Computed values

At the r2SCAN ΔSCF on r2SCAN+rVV10 geometries level, a surface Ir atom (bonded to 9 Ir, and to Cl and Mo of the adsorbate; 0.1 Å above the adsorbate-free surface's top heavy atom; one of 2 alike) beside intact adsorbed MoCl5 on clean (111) surface of iridium (adsorption density 0.98 nm⁻²) (remark: its lab check passed, but had no case like this; may be in another magnetic state) shows an Ir 4f7/2 binding energy (referenced to the Fermi level, calibrated to one measured line) of 60.38 eV, a XPS chemical shift of Ir 4f7/2 from the substrate component of -0.43 eV, an initial-state contribution to the Ir 4f7/2 core-level shift relative to the substrate peak of -0.22 eV and a final-state relaxation term in BE(Ir 4f7/2) − BE(substrate Ir 4f7/2) of -0.21 eV.